AuPS4 (P-1), self-trapped hole; r2SCAN+rVV10 (remark: no self-trapped carrier was found); self-trapping energy EST: 0.00 eV